Calculated properties

With AM05, we obtain for stannite-type CCdTS (+0.5% uniaxial strain along [110]) a cell volume per atom of 21.0 Å³ per atom.
With mBJ, we obtain for orthorhombic zinc silicon nitride (+5.4% shear strain between [100] and [010]) a calculated lowest direct bandgap of 4.603 eV.
Calculations on SrMoFeP2 (I-4m2, tetragonal) (spins parallel) with PBEsol yield a cell volume per atom of 17.8 Å³ per atom.
With vdW-DF3-opt1, we obtain for Rh5RuAl6 (Cmmm, orthorhombic) a cell volume per atom of 13.2 Å³ per atom.
Calculations on VRuCo2 (P4/mmm, tetragonal) with HSEsol yield a D(E) averaged from about 0.2 eV below to about 0.2 eV above EF of 0.525 states/eV per atom and a mean magnitude of the group velocity on the Fermi surface of 5.395 10⁵ m/s.
Calculations on Ti8SiC3 (R-3m, rhombohedral) (+1.2% biaxial strain in the (10-10) plane) with r2SCAN yield a cell volume per atom of 15.1 Å³ per atom.
Calculations on Rh8Co (I4/mmm, tetragonal) with PET-OMat-S (machine-learned potential) (remark: without LO-TO splitting) yield a highest optical phonon frequency at Γ of 222 cm-1.
Calculations on Zn3V2O8 (R-3m) (-1% biaxial strain in the (0001) plane) with MACE-MPA-0 (machine-learned potential) yield a cell volume per atom of 11.6 Å³ per atom.